crystal & symmetry & system & theory & result \\
\hline
WC (tungsten monocarbide) & P-6m2, #187 & freestanding (0001) thin film (t = 1.28 nm), 9 atomic layers, both faces W-terminated, with 6.8 O atoms/nm² adsorbed in an ordered layer on the top face & r²SCAN & O height above the topmost atom of the film 1.20 Å; minimum distance between adsorbed O and its nearest W neighbor 2.04 Å \\
Co (cobalt metal) & P6$_{3}$/mmc, #194 & freestanding (0001) thin film (t = 1.19 nm), 6 atomic layers, with 9.6 O atoms/nm² adsorbed in an ordered layer on the top face & PBEsol & O height above the topmost atom of the film 1.05 Å; minimum distance between adsorbed O and its nearest Co neighbor 1.80 Å \\